With DFT-LDA, we obtain for WCrO6 (space group P6/mmm) a formation energy from the elements of -2.0 eV/atom.